monoclinic Cu2TlKBr2Cl2 in C2, #5 was studied in r²SCAN, where its formation energy equals -1.06 eV atom⁻¹. orthorhombic Zn2CdMgS4 in Amm2, #38 was studied in r²SCAN, where its formation energy equals -1.10 eV atom⁻¹. monoclinic TiVSiGe3 in C2, #5 was studied in MS0 (remark: doubtful: it includes the strain energy of another functional's geometry), where its formation energy equals -0.32 eV atom⁻¹. BeMg3SeTe3 in Cm was studied in vdW-DF3-opt1, where its formation energy equals -0.80 eV atom⁻¹.